Simulation summary

bare TiN(100), bis(1-dimethylamino-2-propoxo)copper adsorbed on a full inhibitor layer of aniline (bound by aniline → C6H6N* + ½ H2; 4.5 per nm²), 1.78 nm² cell, gas at 10 Pa by transition-state theory on r2SCAN+rVV10 (remark: not checked against measurements; its electronic state is in doubt; with estimated vibrations) => log10(equilibrium coverage) of the molecularly adsorbed species at 250 °C, as a fraction of sites and with reactions neglected -8.9
a-WO3 with 4.1 OH/nm² (W native oxide model), H2 adsorbed on a full inhibitor layer of trimethoxy(propyl)silane (bound by Si(nPr)(OMe)3 + H* → SiC5H13O2* + CH4O; 2.0 per nm²), cell footprint 1.46 nm², gas pressure set to 10 Pa by transition-state theory on rev-vdW-DF2//r2SCAN+rVV10 (remark: r2SCAN+rVV10 missed its lab check on layers' densities and losses; one patch of a glass that a learned potential made) => log10(equilibrium coverage) of the molecularly adsorbed species at 250 °C, as a fraction of sites and with reactions neglected -7.7
amorphous SiO2 with 4.1 OH per nm², carrying the product of O-H* + Mo(MeCp)(CO)2(NO) → O-Mo(CO)2(NO)* + MeCpH, H2 adsorbed, cell footprint 1.45 nm², gas pressure set to 10 Pa by transition-state theory on ωB97M-V//r2SCAN+rVV10 (remark: not checked against measurements; one patch of a glass that a learned potential made; the slab has a lower form) => log10(equilibrium coverage) of the molecularly adsorbed species at 250 °C, as a fraction of sites and with reactions neglected -7.4
non-crystalline HfO2 with 6.7 surface OH groups per square nanometer, tetrakis(dimethylamido)hafnium adsorbed on a full inhibitor layer of benzotriazole (bound by benzotriazole + OH* → C6H4N3* + H2O; 4.2 per nm²), less one molecule per cell,, cell footprint 1.19 nm², gas pressure set to 10 Pa by transition-state theory on r2SCAN+rVV10 (remark: not checked against measurements; one patch of a glass that a learned potential made; with estimated vibrations) => log10(equilibrium coverage) of the molecularly adsorbed species at 250 °C, as a fraction of sites and with reactions neglected -8.5
OH-covered wurtzite CoO(0001) (5.7 bridging OH/nm²) as a model for the native oxide on Co, MoO2Cl2 adsorbed on a full inhibitor layer of butylphosphonic acid (bound by BuPO3H2 → PC4H10O3* + H*; 2.8 per nm²), less one molecule per cell,, cell footprint 1.40 nm², gas pressure set to 10 Pa by transition-state theory on optB88-vdW//r2SCAN+rVV10 (remark: not checked against measurements; this method nearly closes the oxide's gap; with estimated vibrations) => log10(equilibrium coverage) of the molecularly adsorbed species at 400 °C, as a fraction of sites and with reactions neglected 0.0
bare W(110) slab, tricarbonyl(cycloheptatriene)molybdenum adsorbed on a full inhibitor layer of 3-hexyne (bound by hexyne → C6H9* + ½ H2; 3.4 per nm²), less one molecule per cell,, cell footprint 1.48 nm², gas pressure set to 10 Pa by transition-state theory on rev-vdW-DF2//r2SCAN+rVV10 (remark: not checked against measurements; it binds more strongly between the inhibitors; with estimated vibrations) => log10(equilibrium coverage) of the molecularly adsorbed species at 250 °C, as a fraction of sites and with reactions neglected -9.6
bare Cu(110), HfCl4 adsorbed on a full inhibitor layer of aniline (bound by aniline → C6H6N* + ½ H2; 3.7 per nm²), 1.08 nm² cell, gas at 10 Pa by transition-state theory on optB88-vdW//r2SCAN+rVV10 (remark: not checked against measurements; with estimated vibrations) => log10(equilibrium coverage) of the molecularly adsorbed species at 250 °C, as a fraction of sites and with reactions neglected -7.4
amorphous Si3N4 with 4.3 NH2 and 4.3 NH per nm², (cyclopentadienyl)tris(dimethylamido)hafnium adsorbed, 1.16 nm² cell, gas at 10 Pa by transition-state theory on rev-vdW-DF2//r2SCAN+rVV10 (remark: not checked against measurements; a lower, reacted state exists; one patch of a glass that a learned potential made; the slab has a lower form) => log10(equilibrium coverage) of the molecularly adsorbed species at 250 °C, as a fraction of sites and with reactions neglected -7.0
Mo(110), with half a layer of O in threefold hollows (2×1), tetrakis(dimethylamido)hafnium adsorbed on a full inhibitor layer of (dimethylamino)trimethylsilane (bound by SiMe3(NMe2) → SiC3H9* + C2H6N*; 1.1 per nm²), less one molecule per cell,, 1.82 nm² cell, gas at 10 Pa by transition-state theory on optB88-vdW//r2SCAN+rVV10 (remark: not checked against measurements; with estimated vibrations) => log10(equilibrium coverage) of the molecularly adsorbed species at 250 °C, as a fraction of sites and with reactions neglected 0.0
bare Ru(0001) slab, tetrakis(dimethylamido)hafnium adsorbed on a full inhibitor layer of 1-hexene (bound by BuCHCH2 → C6H11* + ½ H2; 4.4 per nm²), cell footprint 1.57 nm², gas pressure set to 10 Pa by transition-state theory on rev-vdW-DF2//r2SCAN+rVV10 (remark: not checked against measurements; with estimated vibrations) => log10(equilibrium coverage) of the molecularly adsorbed species at 250 °C, as a fraction of sites and with reactions neglected -10.5
amorphous MoO3 with 4.1 OH per nm² (a model of molybdenum's native oxide), carrying the product of O-H* + Ru(acac)2(CO)2 → O-Ru(acac)(CO)2* + Hacac, H2 adsorbed, 1.46 nm² cell, gas at 10 Pa by transition-state theory on r2SCAN+rVV10 (remark: not checked against measurements; one patch of a glass that a learned potential made; the precursor's own reaction is doubtful) => log10(equilibrium coverage) of the molecularly adsorbed species at 250 °C, as a fraction of sites and with reactions neglected -7.7